DFT results

| compound | functional | remark | shortest bond from adsorbate Hf to surface N [Å] | shortest bond from adsorbate Hf to surface Hf [Å] | shortest bond from adsorbate N to surface Hf [Å] | Hf-I bond length within the adsorbate [Å] | I-H bond length within the adsorbate [Å] | Hf-N bond length within the adsorbate [Å] |
|---|---|---|---|---|---|---|---|---|
| Hf(HI)N on the mixed hafnium/nitrogen-terminated HfN (100) surface | rev-vdW-DF2 | the program warned about an electronic state; some starts fell apart, so it may be short-lived | 2.13 | 2.99 | 1.99 | 2.92 | 1.82 | 1.88 |